single gas-phase pair of neutral Ir atoms, for the lowest-energy unrestricted determinant found; scalar-relativistic Hartree-Fock (remark: unlike r2SCAN's); net number of unpaired spins (0.6 Å apart): 4; net number of unpaired spins (1 Å apart): 4; net number of unpaired spins (1.2 Å apart): 2; net number of unpaired spins (1.6 Å apart): 2; net number of unpaired spins (1.8 Å apart): 4; net number of unpaired spins (2 Å apart): 6
isolated N⁰–O⁰ atom pair, for the lowest-energy unrestricted determinant found; scalar-relativistic CCSD(T) (remark: unlike r2SCAN's); net number of unpaired spins (0.15 Å apart): 1